{"formula": "cyclo[CH2CH2CH2CHCH] adsorbed on Mo/Si-terminated tetragonal MoSi2(110)", "xc": "rev-vdW-DF2", "nearest-neighbour C_ads–Si_surf distance [Å]": 1.93, "nearest-neighbour C_ads–Mo_surf distance [Å]": 2.60, "nearest-neighbour H_ads–Mo_surf distance [Å]": 2.06, "r(C–H) within the adsorbate [Å]": 1.15, "maximum C-C bond length within the adsorbate [Å]": 1.56}
{"formula": "CH3CHCH adsorbed on Si-terminated PtSi(011) (axes b < a < c)", "xc": "rev-vdW-DF2", "nearest-neighbour C_ads–Si_surf distance [Å]": 1.85, "r(C–H) within the adsorbate [Å]": 1.10, "maximum C-C bond length within the adsorbate [Å]": 1.49}
{"formula": "CH2NH2/C54-TiSi2(131) (Si/Ti-terminated, axis convention a < b < c)", "xc": "rev-vdW-DF2", "nearest-neighbour C_ads–Si_surf distance [Å]": 1.96, "nearest-neighbour N_ads–Ti_surf distance [Å]": 2.22, "r(C–H) within the adsorbate [Å]": 1.10, "r(C–N) within the adsorbate [Å]": 1.50, "r(N–H) within the adsorbate [Å]": 1.03}
{"formula": "adsorbed CH3CH2CH2C on the Ru/Si-terminated (110) surface of CsCl-type RuSi", "xc": "rev-vdW-DF2", "nearest-neighbour C_ads–Si_surf distance [Å]": 1.84, "nearest-neighbour C_ads–Ru_surf distance [Å]": 2.09, "maximum C-C bond length within the adsorbate [Å]": 1.54}